We ran r²SCAN+rVV10 on a 5-layer stack of BN in Ab Ba Ac Ba Ab stacking (stacking listed bottom to top, anions in uppercase) (remark: not checked against measurements) and found that its M-valley conduction band edge E_c relative to the vacuum level on the upper side is -1.189 eV, its projected weight of the lowest-energy conduction band state on layer 1 from the bottom is 6 %, its projected weight of the lowest-energy conduction band state on layer 2 from the bottom is 21 %, its projected weight of the lowest-energy conduction band state on layer 3 from the bottom is 48 %, its projected weight of the lowest-energy conduction band state on layer 4 from the bottom is 21 % and its projected weight of the lowest-energy conduction band state on layer 5 from the bottom is 6 %.
We ran HSE06 on r²SCAN+rVV10 geometries on a 5-layer stack of MoS2 in AbA CaC BcB CbC BaB stacking (stacking listed bottom to top, anions in uppercase) (remark: not checked against measurements) and found that its E_CBM at K w.r.t. the vacuum above the top surface is -4.269 eV, its projected weight of the lowest-energy conduction band state on layer 1 from the bottom is 0.00 %, its projected weight of the lowest-energy conduction band state on layer 2 from the bottom is 0.00 %, its projected weight of the lowest-energy conduction band state on layer 3 from the bottom is 50 %, its projected weight of the lowest-energy conduction band state on layer 4 from the bottom is 50 % and its projected weight of the lowest-energy conduction band state on layer 5 from the bottom is 0.00 %.
We ran r²SCAN+rVV10 on a 5-layer stack of WSe2 in AbA CaC BcB CaC AcA stacking (stacking listed bottom to top, anions in uppercase) (remark: not checked against measurements) and found that its CBM energy at 0.53 of the distance from Γ to K, referenced to the top-surface vacuum level is -3.834 eV, its projected weight of the lowest-energy conduction band state on layer 1 from the bottom is 5 %, its projected weight of the lowest-energy conduction band state on layer 2 from the bottom is 19 %, its projected weight of the lowest-energy conduction band state on layer 3 from the bottom is 38 %, its projected weight of the lowest-energy conduction band state on layer 4 from the bottom is 27 % and its projected weight of the lowest-energy conduction band state on layer 5 from the bottom is 11 %.